Measurements on Sb2Se3 (phase not stated) find a formation enthalpy of -133 kJ/mol (298.15 K, derived from enthalpy of mixing at 935 K, liquid mixing calorimetry). Calculations on rhombohedral Sb2Se3 in R-3m with PBE+D3(BJ) yield a formation energy of -0.27 eV per atom. Calculations on a free-standing 2D crystal of beta-ClHfN (number of layers: 1) with MACE-MPA-0+D3(BJ) (machine-learned potential) yield a cleavage energy of 0.37 J/m². Calculations on Pb substituting for Mo in β-MoGe2 in I4/mmm (under +1% of biaxial strain in the (001) plane, 1 in 9) with DFT-PBEsol yield a substitution energy of 4.74 eV. With DFT-PBEsol, we obtain for trigonal CsF6RbTi in P3m1 a shear modulus (Hill average) of 10.65 GPa, a Young's modulus (Hill average) of 27.69 GPa, an elastic constant C11 of 46.08 GPa, an elastic constant C12 of 19.95 GPa and an elastic constant C13 of 13.75 GPa. In experiments on bulk CrSi2 (C40 hexagonal, P6222), the band gap is 0.35 eV (indirect). With DFT (r2SCAN), we obtain for hexagonal CrSi2 (0001) in P6_422 (d_slab = 10.6 Å) (remark: doubtful) a calculated band gap of 0.00 eV. Calculations on neutral N_{i} in fcc Ti (supercell size: 27 atoms) with revPBE yield a density of states within about 0.4 eV of the Fermi level of 1.558 states/eV per atom. Calculations on monoclinic BiSb (010) in P2_1/m (d_slab = 13.4 Å) with DFT-PBE yield a work function of 4.06 eV. Calculations on a free-standing 2D crystal of GaS3Sb3SeTe2 with DFT-PBEsol (remark: doubtful) yield an electron affinity of 4.58 eV. Calculations on rhombohedral GaLiSe2 (11-20) in R3m (d_slab = 10.1 Å) with DFT (LDA) (remark: doubtful: it includes the strain energy of another functional's geometry) yield a surface energy of 0.35 J/m². Calculations on tetragonal NbO4Ti in I-4m2 with DFT-PBE yield a net magnetic moment of 0.10 μB per atom. Calculations on a sheet of Bi3SbTe6 in Cm (2 layers) with PBE0@PBE yield a calculated band gap of 1.48 eV. Calculations on PdAuSn8 in C222 with PET-OMAD-S (machine-learned potential) yield a lowest optical phonon at the zone centre (negative if imaginary) of 37.39 cm⁻¹. With PBE+D3(BJ), we obtain for a free-standing 2D crystal of rhombohedral Bi2MnSe2Te2 in R-3m (number of layers: 1) an electron affinity of 3.84 eV. Calculations on orthorhombic ordered Al0.125In0.125Ga0.75Sb0.75As0.25 in Imm2 with DFT-PBE yield an energy of mixing from InGa3Sb3As and AlGa3Sb3As in the Amm2 structure of 1.299 meV/atom. Calculations on B20 GeRh (001) in P2_13 (d_slab = 4.8 Å) with DFT-PBEsol (remark: doubtful) yield a density of states within about 0.2 eV of the Fermi level of 0.384 states/eV per atom. Calculations on monoclinic HfS4V in P2/c with PBE+D3(BJ) yield a formation energy of -1.26 eV per atom. In the lab, CdSe (P63mc) shows a band gap of 1.74 eV (α, 298 K). Calculations on cadmoselite (CdSe) with DFT-PBE yield a calculated smallest direct gap of 0.535 eV. With vdW-DF-cx, we obtain for rhombohedral C3N4Ti7 in R3m a density of states within about 0.4 eV of the Fermi level of 0.325 states/eV per atom. With GLLB-SC, we obtain for rhombohedral Ba2OS in R-3m a calculated band gap of 4.41 eV. Calculations on Heusler Co2FeGe (110) in Fm-3m (d_slab = 6.0 Å) with DFT-PBEsol yield a mean distance to the nearest neighbour of 2.394 Å, a distance between the film's outermost nuclei of 4.247 Å and a shortest distance between two atoms of 2.348 Å. With DFT-PBE, we obtain for Y3In3AlGaN8 in Cm (remark: doubtful) a hole mass (harmonic mean over directions) of 0.915 m_e. Calculations on monoclinic ordered Cd0.75Zn0.25Se0.5Te0.5 in Cm with DFT-PBE yield a shortest distance between two atoms of 2.488 Å. Calculations on C_{N} (site 2 of 8) in monoclinic Ge3N8Si2Ti in Pm (site fraction 1/24) with DFT-PBEsol yield a net spin moment of the cell of 1 μB and a largest spin moment on one atom of 0.323 μB. With MACE-MPA-0+D3(BJ) (machine-learned potential), we obtain for In_{Si} in trigonal Ge5Si in P3m1 (site fraction 1/4) a substitution energy of 0.69 eV.